DFT results

1. CsZnTiCl₆ (cesium zinc titanium chloride) (C2): r2SCAN+U+rVV10 calculated Eg 1.9 eV
2. BaSr2Pt2 (P4/mbm): DFT-r2SCAN calculated Eg 0.0 eV